Calculated properties

* wurtzite gallium nitride, Cl atom occupying a N lattice site (Cl_{N}), charge +2, no free-carrier scattering, 1e20 defects/cm³, averaged over directions: PBEsol (partly with r2SCAN force constants) + T-matrix and Boltzmann transport (remark: the same calculation in r2SCAN missed its lab check on dopants that give free carriers; the defect's scattering is probably a little low) lattice thermal conductivity at 200 K 174 W/(m K), lattice thermal conductivity at 400 K 88.2 W/(m K), lattice thermal conductivity at 600 K 62.0 W/(m K)
* [1-100]-tilt symmetric grain boundary on (11-24) in hcp-Os: PBEsol + SOC + Landauer transport (remark: the same calculation in r2SCAN missed its lab check) specific resistance 1.20 fΩ m², mean electron reflection probability 62.8 %, Landauer conductance per area 0.5246 ×10¹⁵ S/m²
* a-Al2O3 (7.2 OH/nm²), reaction Mo(cht)(CO)3 → Mo(cht)(CO)2* + CO (Mo(cht)(CO)3 = tricarbonyl(cycloheptatriene)molybdenum) at a full inhibitor layer of (dimethylamino)trimethylsilane (bound by SiMe3(NMe2) + H* → SiC3H9* + C2H7N; 2.7 per nm²), less one molecule per cell,, 1.11 nm² cell: optB88-vdW//r2SCAN+rVV10 (remark: not checked against measurements; an unconfirmed saddle; one patch of a glass that a learned potential made; the slab has a lower form) transition-state energy (relative to the separated reactants) 0.38 eV, activation barrier (from the adsorbed state) 1.57 eV, shift of the transition-state energy by the inhibitor (inhibited less uninhibited surface, each at its best site) 0.23 eV
* substitutional N at the O site in low-density amorphous InGaZnO4 (ρ = 4.75 g/cm³), at an O site originally bonded to Ga at 1.82 Å, In at 2.06 Å, In at 2.11 Å, Fermi level at the conduction band minimum, against ½N2 and ½O2: HISS (remark: a learned potential made the glass; not checked against measurements, and a related check on crystals missed; a single hole may be bound too weakly; one site in one model) formation energy (charge 0) 4.86 eV